Computed values

1. Tl interstitial in a-Si3N4, charge +1 e, most stable site in each amorphous cell, cell-averaged: DFT-r2SCAN (remark: this method missed its lab check; a learned potential made the glass; the guest binds to a flaw of the glass in some cells) first-neighbour distance of the Tl atom 2.50 Å